Computed values

crystal  case  theory  remark  nitridation energy of the stoichiometric interface (relative to N2 at 0 K, uncorrected) [eV per N added]
polar Pca2_1 Hf0.5Zr0.5O2(001) slab between two RuAl(110) electrodes held at the same potential  8-cation-plane ordered film, CsCl-type RuAl strained to the film lattice, abrupt single-domain model, cubic fluorite as the zero of polarization, 1/2 N added for every outermost cation at the top interface, P directed toward it  PBEsol with a finer k-mesh on r2SCAN+rVV10 geometries  not checked against measurements; includes any change in the interface's reconstruction  -1.38